compound	space group	system	method	remark	result
dangling bond on a silicon atom with two Si and one O nearest neighbors, in the vicinity of the Al2O3/Si(001) interface	-	in the silicon layer, 0.6 Å away from interface 2 with Al2O3, bottom (001) face	HSE	one site in one model; this method failed its lab check	thermodynamic transition level ε(0/-1) relative to the valence band maximum of amorphous Al2O3 3.93 eV; (0/-1) charge transition level below the CBM of amorphous Al2O3 1.51 eV
amorphous SiO2 surface with an OH density of 4.1 nm⁻²	-	reaction O-[C3H9Si]* + Hf(MeCp)2Me2 → O-Hf(MeCp)2Me* + [C3H9Si]Me (Hf(MeCp)2Me2 = dimethylbis(methylcyclopentadienyl)hafnium) at a full inhibitor layer of (dimethylamino)trimethylsilane (bound by SiMe3(NMe2) + H* → SiC3H9* + C2H7N; 2.8 per nm²), surface cell area 1.45 nm²	r²SCAN+rVV10	one patch of a glass that a learned potential made; the slab has a lower form	Si–C distance between the reacting atoms in the transition state 2.07 Å; Hf–O distance between the reacting atoms in the transition state 3.22 Å; Si–O distance between the reacting atoms in the transition state 2.03 Å; Hf–C distance between the reacting atoms in the transition state 2.53 Å
wurtzite GaN	P63mc	Ga on N's site, net spin 2 μB at charge +2 and 3 μB at charge +1	HISS	such barriers missed their lab check, and real ones can be far lower	classical electron capture barrier at charge +2 from the configuration coordinate diagram 0.95 eV; Marcus-theory energy barrier to electron capture, initial charge +2 0.94 eV; Marcus hole-capture barrier, q = +1 0.13 eV
native oxide of Co metal (wurtzite CoO(0001) model, 5.7 bridging OH groups per nm²)	-	reaction Ru(EtCp)2 → C14H17Ru* + H* (by C-H scission, and then H2O leaves to the gas; Ru(EtCp)2 = bis(ethylcyclopentadienyl)ruthenium) at a full inhibitor layer of acetylacetone (enol) (bound by Hacac + OH* → C5H7O2* + H2O; 2.8 per nm²), less one molecule per cell,, in-plane cell area 1.40 nm², pressure of the gas 10 Pa	transition-state theory on rev-vdW-DF2//r²SCAN+rVV10	not checked against measurements; an unconfirmed saddle; this method nearly closes the oxide's gap; with estimated vibrations	log₁₀ of the net reaction rate per surface site (s⁻¹) at 150 °C, side reactions ignored -9.5; log₁₀ of the net reaction rate per surface site (s⁻¹) at 250 °C, side reactions ignored -7.2; log₁₀ of the net reaction rate per surface site (s⁻¹) at 350 °C, side reactions ignored -5.9
alpha-Al2O3	R-3c, no. 167	Ni_Al, +1 charge state, 1 × 10²⁰ defects per cm³, at 300 K within the relaxation time approximation, excluding scattering by free carriers	r²SCAN + T-matrix and Boltzmann transport	this method missed its lab check on dopants that give free carriers; the defect's scattering is probably a little low	phonon frequency at 50% cumulative lattice thermal conductivity 4.7 THz; mean free path below which phonons carry 50% of the heat 57 nm
intermediate minimum on the potential energy surface for the gas-phase ligand exchange MoF6 + AlH3 → MoHF5 + AlH2F	-	2S+1 = 1, both reactant-side and product-side bonds present	ωB97X-D3(BJ)	-	entropy minus the summed entropies of the isolated reactants, all at 1 bar and 298 K -131.8 J/(mol K); d(Mo–Al) of the additional bond between the reactants 3.03 Å; Mayer bond order (MBO) of the additional Mo–Al bond linking the reactants 0.20; sum of Hirshfeld charges on the atoms of the first reactant -0.11 e
gas-phase dissociative ionization e⁻ + Ru(acac)(CO) → Ru(acac)⁺ + CO + 2 e⁻	-	acac: acetylacetonato	ωB97M-V//ωB97X-D3(BJ)	not checked against measurements	minimum energy thermochemically required for the reaction at 0 K 8.79 eV
amorphous In-Ga-Zn oxide (In:Ga:Zn = 1:3:2)	-	Zn atom (neighbours O at 1.91, 1.92 and 2.02 Å; H at 1.87 Å; nearest metal Ga at 2.96 Å; 1.87 Å from the defect) at interstitial H (charge -1; as H on metal; nearest metals Zn at 1.9 Å, In at 1.9 Å, Ga at 2.6 Å, In at 2.8 Å and Zn at 2.8 Å)	HSE06 ΔSCF on r²SCAN geometries	not checked against measurements; a learned potential made the glass; usually not the lowest form at this charge; includes a lasting rearrangement of the glass; without the cell's charged background, about 0.2 eV higher per unit of positive charge	Zn 2p core-level binding energy shift relative to the Zn average in the defect-free film 0.06 eV
TiHBr3* dissociation to TiBr3* + H* on the (110) face of the γ phase of TiAl, Al-terminated	-	-	harmonic transition-state theory on r²SCAN+rVV10//rev-vdW-DF2	the same calculation in rev-vdW-DF2 missed its lab check on barriers; the energy of spin polarization is rev-vdW-DF2's; the slab's lower magnetic state isn't used	log10 of the forward rate constant in s⁻¹ at 200 °C 7.9; log10 of the forward rate constant in s⁻¹ at 300 °C 8.8; log10 of the forward rate constant in s⁻¹ at 400 °C 9.4; log10 of the reverse rate constant in s⁻¹ at 300 °C, per site at unit coverages 7.9
clean Ru(0001)	-	reaction Ti(NMe2)4 → C8H23N4Ti* + H* (by C-H scission; Ti(NMe2)4 = tetrakis(dimethylamido)titanium), in-plane cell area 1.01 nm², pressure of the gas 10 Pa	transition-state theory on r²SCAN+rVV10	this method missed its lab check on sticking probabilities; crowded by its periodic images	log₁₀ of the net reaction rate per surface site (s⁻¹) at 150 °C, side reactions ignored 4.2; log₁₀ of the net reaction rate per surface site (s⁻¹) at 250 °C, side reactions ignored 4.2; log₁₀ of the net reaction rate per surface site (s⁻¹) at 350 °C, side reactions ignored 4.1; log₁₀ of the net reaction rate per surface site (s⁻¹) at 450 °C, side reactions ignored 4.1
surface step HCO(ads) → CO(ads) + H(ads) on CsCl-structured RuSi(110) with mixed Ru/Si termination	-	-	harmonic transition-state theory on optB88-vdW//rev-vdW-DF2	the same calculation in rev-vdW-DF2 missed its lab check on barriers; the saddle is mainly another motion than the bond's breaking	log10 of the forward rate constant in s⁻¹ at 200 °C 10.1; log10 of the forward rate constant in s⁻¹ at 300 °C 10.7; log10 of the forward rate constant in s⁻¹ at 400 °C 11.2; log10 of the reverse rate constant in s⁻¹ at 300 °C, per site at unit coverages 0.7
elementary step *Ti(NH2)Br → *Ti(HBr)(NH) on the N/Ti-terminated (100) surface of TiN	-	-	rev-vdW-DF2	-	TS N···H distance (bond cleavage) 2.79 Å; length of the forming Br-H bond in the transition state 1.46 Å; abs(ν_imag) at the TS, rigid slab 331 cm^-1; net charge on the adsorbate at the saddle point (Bader partitioning) 0.15 e; ZPE correction to Ea,fwd -0.21 eV
amorphous InGaZnO4 (cooled at 3 K/ps)	-	O atom (bonded to 1 In and 2 Ga at 1.83 to 2.11 Å), defect-free, quenched sample 8	r²SCAN	such values missed their lab check; a learned potential made the glass; the sign means little, as η is near 1	NQCC C_Q for ¹⁷O -3.97 MHz; electric field gradient asymmetry parameter 0.92
monoclinic (P21/c) HfO2 with Ba on 3.12% of the cation sites and compensating vacancies on 1.56% of the O sites	-	clamped to the polar phase's (111) plane at +3% biaxial strain, in its own lowest orientation, one quasi-random Hf31BaO63 cell	HSE06 on r²SCAN+rVV10 geometries	not checked against measurements	ΔE vs. polar Pca21 film -36.4 meV per formula unit
native oxide of tungsten, modeled as amorphous WO3 with 4.1 OH per nm²	-	full inhibitor layer of aniline (bound by aniline + OH* → C6H6N* + H2O), in-plane cell area 1.46 nm², areal density of 2.7 molecules/nm²	rev-vdW-DF2//r²SCAN+rVV10	r2SCAN+rVV10 missed its lab check on layers' densities and losses; one patch of a glass that a learned potential made; this layer may not form	mean ΔEr per molecule 0.00 eV; ΔE for re-adding the most weakly bound molecule to the layer 0.17 eV
Cu2O(100) surface bearing 5.6 bridging OH groups per nm², representing the native oxide of copper	-	full inhibitor layer of ethanol (bound by EtOH + OH* → C2H5O* + H2O), in-plane cell area 1.43 nm², areal density of 5.6 molecules/nm²	HSE06-D3(BJ)//r²SCAN+rVV10	r2SCAN+rVV10 missed its lab check on layers' densities and losses	mean ΔEr per molecule -0.20 eV; ΔE for re-adding the most weakly bound molecule to the layer -0.17 eV
gaseous P(NMe2)2	-	name: bis(dimethylamido)phosphorus	ωB97M-V//ωB97X-D3(BJ)	-	energy of the relaxed cation relative to the cation at the neutral geometry -0.71 eV
a 5-layer stack of WSe2 in AbA CaC AcA CaC AcA stacking	-	sites lettered from the bottom, anions in capitals	HSE06 on r²SCAN+rVV10 geometries	not checked against measurements	calculated bandgap energy 1.61 eV
splitting of Co(CH2CHCH2)* into Co(CH2CHCH)* and H* on the CoSi2(111) facet	-	-	non-spin-polarized r²SCAN+rVV10//rev-vdW-DF2	the same calculation in rev-vdW-DF2 missed its lab check; these minima needn't be the lowest	intrinsic forward barrier from the minimum immediately before the transition state 1.181 eV; transition-state energy relative to the local minimum just after it on the reaction path 0.645 eV
•N=Si2 center near the interface of Si3N4 on Si(001)	-	0.1 Å into the Si from interface 2, total charge +1, reaction: N-H → bare N + H in a nearby bond	HISS + transition-state theory with a kT/h prefactor	one path at one site in one model; the products have a lower arrangement; not checked against measurements	log10 of the ZPE-corrected reverse rate constant in s⁻¹ at 125 °C 8.0; log10 of the ZPE-corrected reverse rate constant in s⁻¹ at 400 °C 10.2
potarite (PdHg)	-	DFT-r2SCAN optimised crystal structure	HSE	-	product of bulk resistivity and electron mean free path for current along a, with constant mean free path 15.0 ×10⁻¹⁶ Ω m²; ρλ along the c axis at constant λ 9.43 ×10⁻¹⁶ Ω m²; ρλ (constant λ, from direction-averaged σ) 12.5 ×10⁻¹⁶ Ω m²
rutile SnO2	P42/mnm	P on O's site, in its lowest form at each charge	HSE	the same atoms are lower as another defect; a doubtful state; not checked against measurements	lowest of the three principal elastic dipole components, charge +3, Fermi level pinned to the VBM (positive = lattice dilation) 28.8 eV; intermediate principal value of the force dipole tensor (elastic dipole, positive for dilation of the crystal) in the +3 charge state, EF at the valence band top 29.9 eV; maximum principal elastic dipole, charge +3, EF − E_VBM = 0 (positive for expansion) 35.2 eV
reaction of [Ge(OH)5]⁻ with H4SiO4 in water to give [Ge(H3SiO4)(OH)4]⁻ and H2O	-	ligand, in any protonation state: silicate	PBE0-D3(BJ)/SMD//B3LYP-D4 with no outer waters	not checked against measurements, and ωB97M-V/SMD's mean absolute error on binding constants is 8.1 log units	log K at 25 °C 2.9
hydrogen-terminated silicon (110) surface with one H atom on each topmost Si	-	reaction Si-H* + SiHCl3 → Si-SiHCl2* + HCl, surface cell area 1.25 nm²	HSE06-D3(BJ)//r²SCAN+rVV10	r2SCAN+rVV10 missed its lab check on barriers	transition-state energy relative to the adsorbed state 2.44 eV; ETS − E(separated reactants) 2.04 eV
GaSb	F-43m, no. 216	oxygen on an antimony site at a coherent twin boundary (CTB) on (111), rotation twin, q = +1	r²SCAN	not checked against measurements	dopant segregation energy at the site closest to the fault plane, taken from the side of the polar fault with the lower dopant energy, negative values meaning segregation is favored -0.058 eV
beta-Si3N4	P63/m	C on N's site, 2c (on the threefold axis) N site, neutral, 1 unpaired electron, averaged over directions	HSE06 (partly with r²SCAN force constants) + T-matrix and Boltzmann transport	the same calculation in r2SCAN missed its lab check; leaves out scattering by the defect's spin or reorientation; this method makes the pure crystal's conductivity far too high; a defect's relative effect may be much too large	defect concentration at which κ_latt(300 K) is 10% below its defect-free value 7.2e+19 per cm³
Si0.5Ge0.5(100)-(2×1) slab with every dimer atom bonded to a single H	-	etch step (*Ge)2Ge(OH)2 + H2O(g) → (*Ge)Ge(OH)3 + *GeH (H2O breaking the Ge-Ge back bond; once the site has reacted with 1 H2O), 1.22 nm² supercell	ωB97M-V//r²SCAN+rVV10	r2SCAN+rVV10 missed its lab check on barriers; one random arrangement of the alloy	intrinsic barrier from the adsorbed state 1.71 eV; transition-state energy vs. reactants at infinite separation 1.24 eV; transition-state energy relative to the final state, ETS − EFS 1.12 eV
4H-SiC	P63mc	F on C's site next to interstitial O, 4H polytype, charge 0, spin 1/2, on the quasi-cubic site of C, about Cs symmetry, nucleus: Si with 4 C at 1.87 to 1.90 Å, 3.06 Å from the atom with the most spin	r²SCAN on HSE06 geometries	probably depends on the cell's size; the isotropic part lacks core polarization	²⁹Si a_iso -27.2 MHz; anisotropic ²⁹Si hyperfine constant b (A∥ = a + 2b) -2.15 MHz
TiO2 (anatase, (101) surface, no adsorbates)	-	ordered monolayer of the sulfonic acid C18H38O3S (R-SO3H → RSO3* + H*, R = octadecyl, H* on a surface anion), 2.58 × 10¹⁴ molecules/cm², 1 per cell	optB88-vdW on rev-vdW-DF2 geometries	not checked against measurements	monolayer formation energy per molecule from the uncoated substrate and the vapor (negative values favorable) -4.07 eV
gas-phase reaction Ge(vinyl)4 → Ge(vinyl)3 + vinyl	-	-	CCSD(T)//PBE0-D3(BJ)	not checked against measurements	BDE_298 360.3 kJ/mol
free-standing (001) slab of polar orthorhombic (Pca21) ZrO2 with 8 cation layers	-	without surface passivation, polar axis along [001], surfaces designated by the film's polarization as cut	r²SCAN+rVV10	not checked against measurements; the film left that phase as it relaxed, and what it became depends on the search	avg. O bond length (O CN = 2, positive polar face) 2.04 Å; average Bader charge of 2-fold coordinated O on the positive polar surface -1.27 e; avg. O bond length (O CN = 3, positive polar face) 2.07 Å; average Bader charge of 3-fold coordinated O on the positive polar surface -1.30 e; avg. O bond length (O CN = 4, positive polar face) 2.25 Å; average Bader charge of 4-fold coordinated O on the positive polar surface -1.37 e
O2 on clean Ge(100)-p(2×2) with buckled dimers	-	coverage 0.78 per nm², reacted: split into 2 × O (on Ge), 1 O-O bond opened	rev-vdW-DF2//r²SCAN+rVV10	the same calculation in r2SCAN+rVV10 missed its lab check; other products may be lower	reaction energy for chemisorption from the gas, with reaction at the surface (negative = exothermic) -4.91 eV